DFT results

reaction Zr(CH3)2(Cp)* → Zr(CH3)2* + (Cp)* on Si-terminated ZrSi2(021) (axes c < a < b) by r2SCAN+rVV10//rev-vdW-DF2 (remark: the same calculation in rev-vdW-DF2 missed its lab check; only an estimate, as no saddle converged) -> ETS − EIS, with the adsorbed reactant as initial state 2.21 eV
Al(CH3CH(CH2)CH3)2(CH2CHCH2) adsorbed on Al-terminated Ni2Al3(10-11) by optB88-vdW//rev-vdW-DF2 (remark: the same calculation in rev-vdW-DF2 missed its lab check on binding energies; some starts fell apart, so it may be short-lived) -> harmonic ΔG_ads at 200 °C, 10 Pa -1.05 eV, harmonic ΔG_ads at 300 °C, 10 Pa -0.73 eV, harmonic ΔG_ads at 400 °C, 10 Pa -0.42 eV